1. zincblende indium monoantimonide: PBEsol formation energy per atom -0.1 eV/atom [lab value: formation enthalpy = -30.5 kJ/mol (298.15 K)]
2. CrMoS4Cl (space group P4/nmm): r²SCAN+rVV10 formation energy per atom -0.6 eV/atom
3. Mg2STe (space group Cm): SevenNet-l3i5 (machine-learned potential) formation energy per atom -1.1 eV/atom
4. Ru2Co2Cu (space group I4mm): PBEsol formation energy per atom 0.2 eV/atom
5. Hg3ZrSe2Br6 (space group P2_1/c): r2SCAN formation energy per atom -1.0 eV/atom
6. MgZn7Te8 (space group I-42m): PBEsol formation energy per atom -0.4 eV/atom
7. TiCu3Al2 (space group P63/mmc): AM05 (remark: doubtful: it includes the strain energy of another functional's geometry) formation energy per atom -0.3 eV/atom
8. Zr2V3Cr (space group R-3m): LDA (remark: doubtful: it includes the strain energy of another functional's geometry) formation energy per atom 0.0 eV/atom
9. Cu4P3S4 (space group P-1): PBEsol+D3(BJ) (remark: doubtful: it includes the strain energy of another functional's geometry) formation energy per atom -0.2 eV/atom
10. CsAgS3 (space group C2/c): r2SCAN formation energy per atom -0.6 eV/atom
11. CdMgSSe (space group Pmm2): PBEsol formation energy per atom -1.0 eV/atom
12. YGaPbSi (space group P4/mmm): SevenNet-l3i5 (machine-learned potential) formation energy per atom -0.3 eV/atom
13. Mn16GaGe (space group C2/m): r²SCAN-L (remark: doubtful: it includes the strain energy of another functional's geometry) formation energy per atom 0.1 eV/atom
14. Yb3Ag2HgGe3 (space group Cm): r2SCAN formation energy per atom -0.6 eV/atom
15. KTlInF7 (space group Immm), Imm2 chemical order, 100% hetero-pairs: PBEsol formation energy per atom -2.3 eV/atom
16. Ca2AuO2Cl (space group R-3m): PBEsol formation energy per atom -2.2 eV/atom
17. HgZnSSe (space group Cm): r2SCAN formation energy per atom -0.5 eV/atom
18. V2TiSi2C5 (space group P3m1): PBEsol formation energy per atom 0.0 eV/atom
19. Ca2FeN2 (space group C2/m): PET-OMat-S (machine-learned potential) (remark: not the ground state) formation energy per atom -0.8 eV/atom
20. MgHf2B6 (space group P6/mmm): TPSS formation energy per atom -0.7 eV/atom
21. YAuSi (space group P6_3/mmc): r2SCAN formation energy per atom -0.9 eV/atom
22. Mn2Pd4InSb (space group R-3m): HSE06 (remark: doubtful: it includes the strain energy of another functional's geometry) formation energy per atom -0.7 eV/atom
23. CrPt5 (space group Cmmm): PBEsol formation energy per atom -0.2 eV/atom
24. C6BrI2N3O6 (space group C2): rVV10 formation energy per atom 0.0 eV/atom